cassiterite (SnO2), pair made of niobium incorporated on the tin sublattice and indium incorporated on the tin sublattice, charge +1, spin 1/2, about Cs symmetry, nucleus: Sn with 6 O at 2.01 to 2.18 Å, 2.18 Å from the atom with the most spin
functional: DD-PBE0 on HSE06 geometries
remark: the isotropic part lacks core polarization
¹¹⁹Sn isotropic hyperfine parameter: 102 MHz
A_dip(¹¹⁹Sn) (A∥ = A_iso + 2A_dip): 5.42 MHz